When O-deficient, Ca-doped monoclinic Hf0.5Zr0.5O2 (P21/c), 3.12% of cation sites holding Ca and 1.56% of O sites empty for charge neutrality (clamped to the polar phase's (001) plane at -2% biaxial strain, in its own lowest orientation, one quasi-random Zr16Hf15CaO63 cell) is calculated with r2SCAN+rVV10, the mean Bader charge on Ca atoms is 1.56 e, the mean Bader charge on Hf atoms is 2.71 e, the mean Bader charge on Zr atoms is 2.67 e and the mean Bader charge on O atoms is -1.35 e.
When tetragonal (P42/nmc) Hf0.5Zr0.5O2 with Ca on 6.25% of the cation sites and compensating vacancies on 3.12% of the O sites (clamped to the polar phase's (001) plane at +2% biaxial strain, in its own lowest orientation, one quasi-random Hf15Zr15Ca2O62 cell) is calculated with r2SCAN+rVV10 (remark: the tetragonal cell is distorted, and is tetragonal only on average), the mean Bader charge on Ca atoms is 1.61 e, the mean Bader charge on Hf atoms is 2.72 e, the mean Bader charge on Zr atoms is 2.69 e and the mean Bader charge on O atoms is -1.36 e.
When Ca-doped, O-deficient tetragonal HfO2 (P42/nmc) with Ca on 3.12% of cation sites and compensating vacancies on 1.56% of O sites (clamped to the polar phase's (001) plane at -1% biaxial strain, in its own lowest orientation, one quasi-random Hf31CaO63 cell) is calculated with r2SCAN+rVV10, the mean Bader charge on Ca atoms is 1.58 e, the mean Bader charge on Hf atoms is 2.73 e and the mean Bader charge on O atoms is -1.37 e.
We ran r2SCAN+rVV10 on (Ca, W) co-doped monoclinic Hf0.5Zr0.5O2 (P21/c) with 6.25% Ca and 6.25% W on the cation sites (stress-free, one quasi-random Hf14Zr14Ca2W2O64 cell) and found that its mean Bader charge on Ca atoms is 1.57 e, its mean Bader charge on Hf atoms is 2.72 e, its mean Bader charge on Zr atoms is 2.68 e, its mean Bader charge on W atoms is 3.14 e and its mean Bader charge on O atoms is -1.33 e.